DFT results

Compound	System	Functional	Remark	Result
the Σ57 (871)[-111] symmetric tilt grain boundary in fcc Ir	-	LAK + Landauer transport	the same calculation in r2SCAN missed its lab check	AR 0.380 fΩ m²; 1 − T̄ (T̄ = mean electron transmission probability) 43.0 %; Landauer conductance per unit area 1.131 ×10¹⁵ S/m²
symmetric tilt boundary on the (1 1 -2 11) plane of hcp ruthenium, rotation axis [1-100]	-	PBEsol + Landauer transport	the same calculation in r2SCAN missed its lab check	AR 0.695 fΩ m²; 1 − T̄ (T̄ = mean electron transmission probability) 54.5 %; Landauer conductance per unit area 0.7844 ×10¹⁵ S/m²
the (203)[010] symmetric tilt grain boundary in C11b MoSi2	-	LAK + Landauer transport	the same calculation in r2SCAN missed its lab check on pure metals' clean boundaries; sensitive to the cell, as the crystal has few channels	AR 17.5 fΩ m²; 1 − T̄ (T̄ = mean electron transmission probability) 67.3 %; Landauer conductance per unit area 0.03843 ×10¹⁵ S/m²
fcc rhodium (111) junction containing 12.4 boron atoms per square nanometre at the interface	listed bottom first, close-packed rows parallel across the junction, the two leads twinned	r²SCAN + Landauer transport	this method missed its lab check on sharp joins of pure metals; an idealized interface; it has moments that may be an artifact	AR 0.739 fΩ m²; 1 − T̄ (T̄ = mean electron transmission probability) 61.6 %; Landauer conductance per unit area 0.8339 ×10¹⁵ S/m²
asymmetric 27.8° grain boundary (2 -8 7)/(-10 4 1) (Σ13) in bcc W	-	LAK + Landauer transport	the same calculation in r2SCAN missed its lab check	AR 1.73 fΩ m²; electron reflection coefficient R (mean), (2 -8 7) side incidence 54.6 %; electron reflection coefficient R (mean), (-10 4 1) side incidence 57.0 %; Landauer conductance per unit area 0.3230 ×10¹⁵ S/m²
Σ5 (310)[001] symmetric tilt grain boundary in CsCl-type NiAl	-	r²SCAN + Landauer transport	this method missed its lab check on pure metals' clean boundaries	AR 0.574 fΩ m²; 1 − T̄ (T̄ = mean electron transmission probability) 36.5 %; Landauer conductance per unit area 0.6355 ×10¹⁵ S/m²
Σ25 (534)[11-2] symmetric tilt grain boundary in fcc Al	-	PBEsol + Landauer transport	the same calculation in r2SCAN missed its lab check	AR 0.323 fΩ m²; 1 − T̄ (T̄ = mean electron transmission probability) 32.2 %; Landauer conductance per unit area 0.9975 ×10¹⁵ S/m²
Σ17 (223)[1-10] symmetric tilt grain boundary in rock-salt HfN	-	LAK + Landauer transport	the same calculation in r2SCAN missed its lab check on pure metals' clean boundaries; a lower structure may exist	AR 3.62 fΩ m²; 1 − T̄ (T̄ = mean electron transmission probability) 80.9 %; Landauer conductance per unit area 0.2235 ×10¹⁵ S/m²
hcp Ru(0001) / Pd3Si-terminated Fe2P-type Pd2Si(0001) junction	stacking from bottom to top, 16:3 coincidence cell, strain ≤ 1.8%, close-packed rows rotated by 21° from one crystal to the next	PBEsol + Landauer transport	the same calculation in r2SCAN missed its lab check on sharp joins of pure metals; an idealized interface; may not be converged	AR 2.49 fΩ m²; electron reflection coefficient R (mean), bottom Ru side incidence 84.2 %; ⟨R⟩ from the top Pd2Si side 45.5 %; Landauer conductance per unit area 0.2607 ×10¹⁵ S/m²
the Σ13 (320)[001] symmetric tilt grain boundary in L12 Al3Sc	-	PBEsol + Landauer transport	the same calculation in r2SCAN missed its lab check on pure metals' clean boundaries; a lower structure may exist	AR 2.27 fΩ m²; 1 − T̄ (T̄ = mean electron transmission probability) 56.7 %; Landauer conductance per unit area 0.2493 ×10¹⁵ S/m²
Σ73 (830)[001] symmetric tilt grain boundary in fcc Cu	-	LAK + Landauer transport	the same calculation in r2SCAN missed its lab check	AR 0.158 fΩ m²; 1 − T̄ (T̄ = mean electron transmission probability) 15.4 %; Landauer conductance per unit area 0.9693 ×10¹⁵ S/m²
Σ35 (513)[11-2] symmetric tilt grain boundary in rock-salt TaC	-	PBEsol+SOC + Landauer transport	the same calculation in r2SCAN missed its lab check on pure metals' clean boundaries	AR 1.14 fΩ m²; 1 − T̄ (T̄ = mean electron transmission probability) 55.0 %; Landauer conductance per unit area 0.4835 ×10¹⁵ S/m²